Simulation summary

band alignment (HSE06, as a correction to r2SCAN+U) run on CaNdNiTaO6 (space group Pc), (010) surface, against: GaAs (remark: 4f levels left out) finished: E_CBM − E_CBM(GaAs) at the HSE06 level = 1.80 eV, hole barrier height Φh from GaAs (HSE06) = 1.96 eV, minimum carrier injection barrier from GaAs at the lowest-energy surface in HSE06 = 1.80 eV
band alignment (HSE06, as a correction to r2SCAN) run on (01-12)-oriented Mo2 O9 Ra3 surface (space group R-3c), against: GaAs finished: E_CBM − E_CBM(GaAs) at the HSE06 level = 1.57 eV, hole barrier height Φh from GaAs (HSE06) = 1.42 eV, minimum band offset relative to GaAs (HSE06) = 1.42 eV